First-principles data

pristine Al(111), ordered monolayer of the thiol C8H18S (R-SH → RS* + ½ H2, R = octyl)
functional: r²SCAN+rVV10 on rev-vdW-DF2 geometries
remark: this kind of calculation missed its lab check
optimal packing density among 3.63, 4.15 and 4.84 (lowest energy per molecule): 3.63 molecules/nm²

2-atom zinc cluster on the (100) surface of copper, most stable cluster geometry obtained, surface reaction not included
functional: RPBE
remark: the same calculation in r2SCAN+rVV10 missed its lab check
−E_form per atom of the adsorbed cluster, relative to isolated adatoms (positive = stable): 0.04 eV
binding energy of one atom to the rest of the adsorbed cluster, relative to an isolated adatom (positive if bound): 0.08 eV
energy per metal atom referenced to the bulk phase of the metal: -0.14 eV
mean adsorption energy per atom relative to free atoms (positive = exothermic): 0.88 eV

m-phase Hf₀.₅Zr₀.₅O₂ (P21/c) containing barium at 3.12% and tungsten at 3.12% of all cations, cell and ions relaxed to zero stress, single Hf₁₅Zr₁₅BaWO₆₄ SQS cell
functional: HSE06 on r²SCAN+rVV10 geometries
remark: not checked against measurements
HOMO offset relative to the polar orthorhombic Pca2_1 phase, with levels aligned at the anions: 0.06 eV
CBM relative to the polar Pca21 phase's CBM, anion-aligned: -0.18 eV

added Mg atom in a-CaMgSi₂O₆, in charge state +2, E_F = (E_VBM + E_CBM)/2, averaged over the most favourable site per cell
functional: r²SCAN+rVV10 on r²SCAN geometries
remark: not checked against measurements; a learned potential made the glass
E_sol vs. bulk Mg: -2.81 eV
insertion energy relative to an isolated Mg atom: -4.62 eV

ZrHfO₄ (Pc, No. 7), Mn replacing Hf, polar orthorhombic phase, Hf and Zr in alternate (001) planes, charge +1, spin 2, about C1 symmetry, nucleus: Hf with 7 O at 2.02 to 2.35 Å, 3.32 Å from the atom with the most spin
functional: DD-PBE0 on HSE06 geometries
remark: hardly checked against measurements for such a metal; a state with opposed spins is lower; the ground state is unsure; the isotropic part lacks core polarization
isotropic hyperfine coupling constant of ¹⁷⁷Hf: 2.69 MHz
dipolar ¹⁷⁷Hf hyperfine coupling constant T (A∥ = a_iso + 2T): 0.27 MHz

TS of the ligand exchange CoCl₂(g) + SiH₂Cl₂(g) → CoHCl(g) + SiHCl₃(g), quartet path
functional: ωB97X-D3(BJ)
r(Co–Cl) for the bond being broken: 2.32 Å
Mayer bond order of the scissile cobalt–chlorine bond: 0.57
r(Si–H) for the bond being broken: 1.60 Å
Mayer bond order of the scissile silicon–hydrogen bond: 0.59
length of the forming Co–H bond: 1.74 Å
Mayer bond order between the bond-forming Co and H atoms: 0.35

intermediate in the aqueous cleavage of the Si-O bond of SiF-O at a bridgehead of the cage Si(OSiH2O)3SiH (a cluster model of SiO2) by F⁻, 3 further explicit waters, etchant at 1 mol/L, associative path; at this point: adduct
functional: B3LYP-D4/C-PCM
Si–O distance to the leaving group: 1.765 Å

acetylacetone (enol) adsorbed on Si(111), with one F on each top Si atom, coverage 0.87 per nm², intact
functional: r²SCAN+rVV10
remark: not checked against measurements; an idealized termination
ΔE_ads (negative means binding): -0.38 eV